{"compound": "CuPt-ordered GaAs0.5Sb0.5", "method": "LDA", "E_form [eV/atom]": -0.2}
{"compound": "MgNbOs2C4", "space_group": "No. 99", "method": "rSCAN", "remark": "doubtful: it includes the strain energy of another functional's geometry", "E_form [eV/atom]": 0.4}
{"compound": "ordered W0.6Mo0.4", "space_group": "No. 12", "system": "+0.8% isotropic strain within the (001) plane", "method": "PBEsol", "N(E) within ~0.2 eV of EF [states/eV per atom]": 0.527, "strain energy per atom [meV atom⁻¹]": 3.346, "mean in-plane stress σ∥ (positive = tensile) [GPa]": 4.321}
{"compound": "GaB2N2Sb", "space_group": "Cm", "system": "at 4 GPa", "method": "rVV10", "calculated bandgap energy [eV]": 0.0}
{"compound": "NaAg2PS4", "space_group": "I-42m", "method": "MACE-MPA-0+D3(BJ) (machine-learned potential)", "remark": "doubtful: it relaxed to a cell whose proportions differ from the given one's by over 8%", "V/N [A^3/atom]": 21}
{"compound": "Sc2AlN3", "space_group": "No. 12", "system": "under uniaxial strain of -4.5% in the [100] direction, other dimensions fixed", "method": "PBEsol", "longitudinal stress in uniaxial tension (+) or compression (−) [GPa]": -23.22}
{"compound": "In6TeSSe4", "system": "freestanding sheet", "method": "PBE", "remark": "doubtful", "electron affinity χ [eV]": 4.4}
{"compound": "Zr2Rh4AlAs", "space_group": "No. 166", "method": "LDA", "calculated bandgap energy [eV]": 0.0}
{"compound": "CdIn2SnO6", "space_group": "No. 187", "method": "MACE-MPA-0 (machine-learned potential)", "V/N [A^3/atom]": 14}
{"compound": "MnFePtCo5", "space_group": "No. 47", "system": "uniaxial [001] strain of -1.2%", "method": "PBEsol", "remark": "doubtful", "N(E) within ~0.2 eV of EF [states/eV per atom]": 1.501, "spin polarization near the Fermi level [%]": -2.10}
{"compound": "Zr2CN", "space_group": "No. 166", "system": "+1% isotropic strain within the (0001) plane", "method": "LDA", "N(E) within ~0.2 eV of EF [states/eV per atom]": 0.258, "average band velocity magnitude at EF [10⁵ m/s]": 8.041}
{"compound": "Fe4ZnB4Si", "space_group": "No. 65", "system": "AFM stacking of FM (001) layers", "method": "PBEsol", "crystallographic density Dx [g/cc]": 6.979, "average distance from each atom to its closest neighbor [angstrom]": 1.979}
{"compound": "LiBaLaTeO6", "space_group": "F-43m", "method": "r²SCAN", "remark": "doubtful", "E_form [eV/atom]": -2.5}
{"compound": "ordered Hf0.6Ti0.4N", "space_group": "No. 71", "method": "MS2", "N(E) within ~0.2 eV of EF [states/eV per atom]": 0.381}
{"compound": "CsVI3", "space_group": "No. 194", "system": "AFM stacking of FM (0001) layers", "method": "r²SCAN", "largest local magnetic moment (spin contribution) [Bohr magnetons]": 2.630, "relative energy vs. FM start [meV per V atom]": -69.37, "expt.": "CsVI3 (CsNiCl3 type, P63/mmc): ordered moment = 1.6 μB (for V, extrapolated to 0 K)"}
{"compound": "TaNb2C3", "space_group": "No. 164", "system": "constrained to the TaNb2N3 lattice", "method": "PBEsol", "N(E) within ~0.2 eV of EF [states/eV per atom]": 0.328}
{"compound": "HfSnSe2Te2", "system": "freestanding sheet", "method": "HSE03", "remark": "doubtful: this k-mesh is coarse for a metal", "workfunction [eV]": 5.6}
{"compound": "Sn2GeTe3", "space_group": "No. 164", "system": "uniaxial [0001] strain of +2%", "method": "PET-MAD-S 1.6 (machine-learned potential)", "V/N [A^3/atom]": 31}
{"compound": "Mo6SbSe8", "space_group": "No. 148", "system": "constrained to the Mo6SbS8 lattice", "method": "PBEsol", "N(E) within ~0.4 eV of EF [states/eV per atom]": 0.364}
{"compound": "ordered W0.25Mo0.75Te2", "space_group": "No. 44", "system": "under 3 GPa", "method": "optB88-vdW", "mh* (harmonic average over directions) [m0]": 1.233}
{"compound": "VW2N3", "space_group": "No. 38", "system": "+4.5% [010]/[100] shear strain", "method": "r²SCAN", "N(E) within ~0.2 eV of EF [states/eV per atom]": 0.495, "strain energy per atom [meV atom⁻¹]": 10.93, "shear stress σs [GPa]": 7.869}
{"compound": "L12 Pd3Au", "space_group": "No. 221", "method": "PBE", "softest optical mode frequency at q = 0 (negative if unstable) [1/cm]": 117.2}
{"compound": "Rb2N2O3Se2S", "space_group": "No. 6", "system": "+0.8% isotropic strain within the (001) plane", "method": "PBEsol", "strain energy per atom [meV atom⁻¹]": -0.003, "mean in-plane stress σ∥ (positive = tensile) [GPa]": 0.145}
{"compound": "Li2LaAl", "space_group": "Fm-3m", "method": "RPBE+D3", "remark": "without LO-TO splitting", "maximum zone-center phonon frequency (no LO-TO splitting) [1/cm]": 314}